DFT results

## FeNi2Te4 in C2/m
DFT-LDA results
theoretical energy band gap: 0.00 eV

## HfTaSi2CGe3 in #8
DFT (r2SCAN) results
mean atomic volume: 18.4 Å³ per atom

## W2TiSi2C5 in P3m1
PET-MAD-S 1.6 (machine-learned potential) results
remark: without LO-TO splitting
highest optical phonon frequency at Γ: 823 cm-1

## ScZrP2 in #12
DFT (r2SCAN) results
mean atomic volume: 18.6 Å³ per atom

## WRu5 in #189
OFR2 results
mean atomic volume: 13.8 Å³ per atom

## CaZn4Se4Te in #44, +4.5% shear, axes [100] and [010]
hybrid DFT (HSE06) results
theoretical minimum vertical band gap: 1.995 eV

## ScNb2Mn3 in #123
hybrid DFT (HSE06) results
total magnetic moment per atom: 1.17 Bohr magnetons per atom

## Y3CuAl5 in #189
DFT (PBEsol) results
mean atomic volume: 19.8 Å³ per atom

## Hf3Rh6Zn2Ga in #71, external pressure of 5 GPa
DFT (r2SCAN) results
lowest ω_opt(Γ) (< 0 if imaginary): 89.86 cm-1

## Ca3N2 in #164, +1.2% isotropic strain within the (10-10) plane
hybrid DFT (HSE06) results
theoretical energy band gap: 2.62 eV
observed: unstrained Ca3N2 (α, anti-bixbyite, Ia-3): band gap = 1.55 eV

## K2NaPO4 in #82, using the K2NaSbO4 cell parameters
hybrid DFT (HSE06) results
theoretical minimum vertical band gap: 5.044 eV

## Ti2Ir3RhSn2 in #21
DFT (r2SCAN) results
density: 13.41 g cm⁻³
mean nearest-neighbour distance: 2.753 Å
cell parameter a: 5.810 Å
length of lattice vector b: 7.430 Å
lattice parameter c: 5.810 Å
Rh–neighbour distance averaged over the 12 closest atoms: 2.815 Å

## AgCaSbO4 in #82
DFT (r2SCAN) results
lowest ω_opt(Γ) (< 0 if imaginary): 43.91 cm-1

## LaPtTe in P-6m2
DFT-LDA results
density of electronic states g(E) within roughly 0.2 eV on either side of the Fermi level: 0.798 states/eV per atom
avg. Fermi velocity v_F: 3.347 10⁵ m/s

## YMgLa2 in #225
optB88-vdW results
lowest ω_opt(Γ) (< 0 if imaginary): 87.53 cm-1

## ZrTaSnS6 in #156, using the ZrTaSnSe6 cell parameters
r2SCAN+D3(BJ) results
lowest ω_opt(Γ) (< 0 if imaginary): 13.32 cm-1